Computed values

Task: estimate the ωB97M-V/C-PCM//B3LYP-D4 result for rupture of the In-N linkage in the InF2(H2O)-NHIn(OH)2(H2O) cluster (a model of InN) by H2O2 with its O-O bond intact, in water (with 3 extra explicit water molecules and 1 M etchant, route where the new group first attaches to the metal) (remark: this method missed its lab check; the metal has fewer neighbors than in many solids, so may react far more easily than its film; the metal may hold too few waters; ωB97M-V's barriers on metals are below measured ones; forms with a further bridge, which can be much lower, were left out).
Answer: maximum Gibbs energy rise from the reactants or any minimum to a later transition state at 25 °C 71.3 kJ/mol and log₁₀(k_TST/s⁻¹) per bond (25 °C, [etchant] = 1 M) 0.3

Task: estimate the HSE06 result for Ni replacing Zn (Ni_Zn) in ordered ZnSe0.25S0.75 in #215 (ordered phase of the alloy) (remark: this method missed its lab check on levels).
Answer: spectral width of the emission at T = 300 K (h⁺ capture, initial q = -1) 0.29 eV

Q: What does ωB97M-V/SMD//B3LYP-D4 give for the aqueous cleavage of the Ga-O bond of Ga(OH)2(H2O)-OZn(OH)(H2O)2 (a cluster model of an oxide of In, Ga, Zn or Sn, such as IGZO or ITO) by HF with H3O⁺ (3 further explicit waters, etchant at 1 mol/L, its parts already together, a path on which the metal first binds the new group) (remark: this method missed its lab check; includes the metal's uptake of water; the metal may hold too few waters; forms with a further bridge, which can be much lower, were left out)?
A: The TS2 electronic energy referenced to the free reactants (Ga-O bond-breaking step involving 2 H transfers) is -119.9 kJ/mol.

Q: What does DD-PBE0 on HSE06 geometries give for the Al-N pair (Al_Mg–N_O) in rock-salt magnesium oxide (charge +1, spin 1/2, about C2v symmetry, nucleus: O with 6 Mg at 2.09 to 2.11 Å, 3.06 Å from the atom with the most spin, mean of 4 alike)?
A: The a_iso(¹⁷O) is -0.40 MHz, the A_dip(¹⁷O) (A∥ = A_iso + 2A_dip) is -1.17 MHz, the quadrupolar coupling constant χ of oxygen-17 is 0.13 MHz and the integrated spin magnetization in the atom's Voronoi volume is 0.004 electrons.

Q: What does HSE06 on r2SCAN geometries give for a Ga atom (neighbours O at 1.81, 1.84 and 1.93 Å; H at 1.60 Å; nearest metal Ga at 3.05 Å; 1.6 Å from the defect) at an O vacancy holding two H (charge +2; as one H on metal and a hydroxyl; the missing O was bonded to 1 In, 1 Ga and 1 Zn; nearest metals Ga at 1.7 Å, In at 2.3 Å, Zn at 2.4 Å, In at 3.3 Å and Zn at 3.4 Å) in amorphous In-Ga-Zn oxide (In:Ga:Zn = 2:1:2) (remark: such values missed their lab check; a learned potential made the glass)?
A: The ⁷¹Ga QCC (C_Q) is 24.0 MHz and the EFG asymmetry parameter η is 0.80.

Q: What does PBEsol ΔSCF on r2SCAN+rVV10 geometries give for a surface Si atom (bonded to 3 N, and to Cl of the adsorbate; 0.3 Å below the adsorbate-free surface's top heavy atom; Si-N 1.70 to 1.76 Å, Si-adsorbate Cl 2.08 Å) beside intact adsorbed TaCl5 on bare β-Si3N4(0001) (coverage 0.67 per nm²) (remark: its lab check passed, but had no case like this; the surface is metastable, as it has a lower form; partly dissociated, with a bond stretched by over 18%)?
A: The E_B(Si 2p3/2) (adsorbate-free surface E_vac = 0, calibrated to one experimental line) is 107.90 eV and the Si 2p3/2 binding energy shift relative to the substrate peak is 1.17 eV.

Task: estimate the HSE06 on r2SCAN geometries result for a Zn atom (bonded to 4 O; 3.93 Å from the defect) at interstitial H (charge -1; as a hydroxyl; nearest metals Zn at 2.4 Å, Zn at 2.5 Å, Zn at 2.5 Å, Zn at 2.6 Å and Ga at 2.8 Å) in amorphous Ga-Zn oxide (Ga:Zn = 1:5) (remark: such values missed their lab check; a learned potential made the glass; metals trap two of the electrons, and in HSE06 such forms are almost never as stable as charge +1; includes a lasting rearrangement of the glass).
Answer: zinc-67 quadrupolar coupling C_Q -14.2 MHz

Q: What does HSE06 give for Rh on Ga's site in wurtzite GaN in P63mc (charge 0, spin 1, about C3v symmetry, nucleus: Rh with 4 N at 1.99 to 2.07 Å, part of the defect and with the most spin) (remark: transition-metal guests' couplings missed their lab check; the orbital term is left out, and may be large)?
A: The smallest-magnitude principal value of the ¹⁰³Rh hyperfine tensor is 26.1 MHz, the middle-magnitude eigenvalue of the ¹⁰³Rh hyperfine tensor A is 26.1 MHz, the rhodium-103 principal hyperfine constant largest in magnitude is 75.8 MHz and the A_iso,cp(¹⁰³Rh) is 12.1 MHz.

Q: What does LDA on r2SCAN+rVV10 geometries give for the VN/o-Hf0.5Zr0.5O2/VN stack in short circuit ((001)-oriented Pca2_1 film, V-terminated (111) electrodes) (thickness: 8 cation planes, alloy: ordered, electrodes: VN (B1) strained to the film, model: abrupt single-domain, P reference: cubic fluorite) (remark: not checked against measurements)?
A: The electric field in the film perpendicular to the interfaces (positive in the polarisation direction) is 2.7 MV/cm.

Task: estimate the r2SCAN+rVV10 result for the reaction O-BCl2* + H2O2 → O-BCl(OOH)* + HCl (co-reactant's ligand exchange; following O-H* + BCl3 → O-BCl2* + HCl; the grafted B is bonded to one O of the surface) on α-cristobalite SiO2(101) surface with 4.9 single silanol groups/nm² (lateral cell size 1.63 nm²).
Answer: vibrational zero-point contribution to the energy barrier from the adsorbed state -0.10 eV, ΔZPE (separated reactants → transition state) 0.00 eV, zero-point correction to the adsorption energy of the unreacted molecule 0.10 eV and ZPE contribution to ΔE_rxn (separated products relative to separated reactants) -0.04 eV

Task: estimate the rev-vdW-DF2 result for the reaction CH4* → CH3* + H* on Al/Ir-terminated IrAl(110) precovered with 7.8 CH3 per nm² (1.02 nm² cell) (remark: not checked against measurements).
Answer: ΔE_r (each adsorbed species calculated separately) 1.23 eV

Q: What does r2SCAN ΔSCF on r2SCAN+rVV10 geometries give for a C atom (in C12H33N4Zr; bonded to 3 H and C; C-C 1.51 Å) of reacted Zr(NEtMe)4 (turned into C12H33N4Zr (with H from the slab, on O)) on amorphous Al2O3 surface with OH at an areal density of 7.2 nm⁻² (adsorbate coverage of 0.45 per nm²) (remark: its lab check passed, but had no case like this; one small patch, and a learned potential made the glass; the surface is metastable, as it has a lower form; other products may be lower)?
A: The E_B(C 1s) (adsorbate-free surface E_vac = 0, calibrated to one experimental line) is 290.51 eV.

Task: estimate the DD-RSH-CAM result for Sc replacing Hf (Sc_Hf) in HfO2 (hafnium oxide) in #137 (remark: less sure for a partly filled d or f shell; this method missed its lab check).
Answer: (+/-) CTL above the VBM 2.23 eV and (+/-) CTL below the CBM 5.12 eV

Q: What does HSE06 give for interstitial O near the interfaces of the HfO2/SiO2 stack on Si(110) (4.0 Å into the amorphous HfO2 from interface 3, the second interface of SiO2 with HfO2, bonded to 2 Hf + 1 O at charge 0, bonded to 3 Hf at charge -2, Fermi level at the VBM of Si, against O2 molecules) (remark: one site in one model; not checked against measurements)?
A: The ΔE_f, charge state 0 is 0.59 eV.

Q: What does G0W0@ωB97X-D3(BJ)//ωB97X-D3(BJ) give for gaseous TiCl(NH2)2 (name: diamidochlorotitanium) (remark: not checked against measurements)?
A: The vertical ionization energy from occupied level 7 (counted from the HOMO, degenerate levels as one) is 13.7 eV, the vertical ionization energy from occupied level 8 (counted from the HOMO, degenerate levels as one) is 16.5 eV, the vertical ionization energy from occupied level 9 (counted from the HOMO, degenerate levels as one) is 23.7 eV and the vertical ionization energy from occupied level 10 (counted from the HOMO, degenerate levels as one) is 26.1 eV.

Q: What does PBEsol on r2SCAN+rVV10 geometries give for a hexagonal wurtzite Al0.67Sc0.33N(0001) slab between the Ti-terminated (111) surfaces of two TiN electrodes shorted together (8 cation planes thick, ordered alloy with zigzag chains of the rarer cation, rock-salt TiN strained to fit the film, abrupt single-domain model, with 1/3 H added for each outermost cation at its top interface, at the bottom electrode) (remark: the same calculation in r2SCAN+rVV10 missed its lab check; the electrode is strained by up to 5.6%; includes any change in the interface's bonding)?
A: The switching-induced shift of the electron injection barrier (P away from minus toward the electrode) is -0.98 eV.

Q: What does optB88-vdW//rev-vdW-DF2 give for COOH adsorbed on Ru(0001) with a precoverage of 2.9 CH2CHCH2 nm⁻² (lateral cell area: 1.02 nm²) (remark: the same calculation in rev-vdW-DF2 missed its lab check on clean surfaces)?
A: The formation energy w.r.t. H2O(g) + CH4(g) + H2(g) is 1.00 eV and the change in E_ads with respect to the pristine surface (positive = less strongly bound) is 0.04 eV.

Task: estimate the DD-r2SCAN result for Rh replacing Ti (Rh_Ti) in tetragonal strontium titanate in #140 (spin-polarized, total moment 1 μB at charge state 0 and 0 μB at charge state -1) (remark: depends on the cell's size; may include a distortion of the host itself).
Answer: acceptor ionization energy (0/-) 1.49 eV and (0/-) CTL below the CBM 2.26 eV

Q: What does BEEF-vdW on rescaled rev-vdW-DF2 geometries give for the Sc_Si defect in the topmost plane of the Si-terminated (10-12) surface of NbSi2 (remark: the same calculation in rev-vdW-DF2 missed its lab check on pure metals)?
A: The E_sub (Sc replacing Si, solid Sc and Si as references) is 0.47 eV and the segregation energy relative to the equivalent site 4.1 Å below the surface (negative if this site is favored) is -0.82 eV.

Q: What does ωB97X-D3(BJ) give for gaseous In(C2H5)2(CH3)?
A: The permanent dipole moment is 0.24 D.

Q: What does HSE06 give for Hf on In's site in zinc-blende InP in F-43m (in its lowest form at each charge)?
A: The formation enthalpy change ΔH_f of the defect (q = +1, E_F = E_VBM) at -1.5% hydrostatic volumetric strain is 16 meV, the formation enthalpy change ΔH_f of the defect (q = +1, E_F = E_VBM) at +1.5% hydrostatic volumetric strain is -14 meV, the formation energy at -2% (001) biaxial strain relative to the unstrained crystal, charge state +1, Fermi level at the valence band maximum is 84 meV, the formation energy at +2% (001) biaxial strain relative to the unstrained crystal, charge state +1, Fermi level at the valence band maximum is 100 meV, the formation energy relative to the unstrained crystal at -1% strain under [110] uniaxial stress, charge +1, Fermi energy at the valence band edge is 54 meV and the formation energy relative to the unstrained crystal at +1% strain under [110] uniaxial stress, charge +1, Fermi energy at the valence band edge is 26 meV.

Q: What does r2SCAN + Landauer transport give for the manganese-containing Σ = 3 (112)[1-10] symmetrical tilt boundary in face-centred cubic Ir (on Ir sites, solute coverage 1.38 atoms/nm²) (remark: this method missed its lab check on pure metals' clean boundaries; what a magnetic solute adds depends strongly on the functional; may not be converged)?
A: The spin-up specific resistance is 1.26 fΩ m² and the RA_↓ is 1.33 fΩ m².

Q: What does ωB97M-V/SMD//B3LYP-D4 give for acid-mediated hydrolysis of the silicon–bromine bond by aqueous H3O⁺ on a halogen-etched silicon surface modeled as a Si(SiH3)3–Br cluster (1 M etchant, 2 more waters treated explicitly, associative channel) (remark: this method missed its lab check; rough, as its top isn't a saddle; probably too high, as the hydronium must stay beside the bond)?
A: The maximum Gibbs energy rise from the reactants or any minimum to a later transition state at 25 °C is 75.9 kJ/mol, the log₁₀(k_TST/s⁻¹) per bond (25 °C, [etchant] = 1 M) is -0.5 and the log k_2 (Eyring, per bond, k_2 in M⁻¹ s⁻¹, 25 °C, infinite dilution) is -0.5.

Q: What does PBEsol give for perovskite SrZrO3 with 1 Sc for Zr and 1 interstitial H in 8 formula units (lowest arrangement found, stress-free, space group P1, pseudocubic axes a ≤ b ≤ c) (remark: the same calculation in r2SCAN+rVV10 missed its lab check; the cell is polar, so this may be a frozen ferroelectric's response)?
A: The soft-mode frequency (E ∥ a) is 215 cm-1, the ω_soft (E ∥ b) is 194 cm-1, the ω_soft (E ∥ c) is 117 cm-1, the relative contribution of the soft mode to the lattice dielectric constant along a is 0.10, the ratio of the soft-mode dielectric strength to the ionic permittivity along b is 0.19 and the fraction of the c-axis ionic permittivity due to the soft mode is 0.17.